Simulation summary

YZn3 (Pnma, No. 62), (210) facet
functional: r2SCAN meta-GGA
surface energy γ: 1.26 J/m^2

BaSrHgSn (F-43m), (321) surface
functional: r2SCAN meta-GGA
remark: may be polar
surface energy γ: 0.63 J/m^2